Th diffusion along the coincidence interface of Ir(111) with two sheets of graphene, matched at 13:16 surface cells, rotated by 13.9°, graphene strained by -0.5% and -0.5% / RPBE+D4 (remark: the same calculation in r2SCAN missed its lab check; an idealized interface; its electronic state is unsure; its dispersion energy is unsure) / energy of the substitutional Th above the most stable state of Th there 0.00 eV / energy of the pair of substitutional Th and a vacancy on Ir sites above the most stable state of Th there 1.87 eV / energy of the Th interstitial or interstitialcy above the most stable state of Th there 1.51 eV
Th diffusion along the coincidence interface of Ir(111) with bcc Ta(110), matched at 6:5 surface cells, rotated by 19.5°, Ta strained by 0.8% and -1.3% / r2SCAN meta-GGA (remark: this method missed its lab check; an idealized interface) / energy of the substitutional Th above the most stable state of Th there 0.06 eV / energy of the pair of substitutional Th and a vacancy on Ir sites above the most stable state of Th there 0.00 eV